Simulation summary

an independent-particle absorption spectrum (r2SCAN, shifted to G0W0's gap) run on Sn23O44 (space group P2/m), gap: G0W0, wavelength: 589, thickness: 500 finished: calculated height of the onset of absorption above the band gap = 1.91 eV, refractive index at 589 nm = 1.95, birefringence at 589 nm = 0.134
evGW0 run on AlCsSe2 (space group C2/c) finished: calculated band gap = 4.98 eV